{"compound": "HfO2", "space_group": "P42/nmc", "system": "(100) surface, 3.6 Å film", "method": "HSE06@PBE", "electron affinity [eV]": 1.67, "experiment": "HfO2 (phase not stated): electron affinity = 2.7 eV"}
{"compound": "Zr₂TaC₂N", "space_group": "I4/mmm, tetragonal", "method": "PET-MAD-S 1.6 (machine-learned potential)", "remark": "without LO-TO splitting", "highest zone-center phonon [cm-1]": 561}